Computed values

At the r²SCAN+rVV10 level, orthorhombic Mg₆SnBi₂ (space group Immm) shows an average volume of magnesium atoms by Bader partitioning of 10.2 Å3, an average volume of tin atoms by Bader partitioning of 63.4 Å3 and an average volume of bismuth atoms by Bader partitioning of 62.3 Å3.
According to r²SCAN+U, Li4TiF7 (space group Imm2) has a local magnetic moment on Ti of 0.74 Bohr magnetons.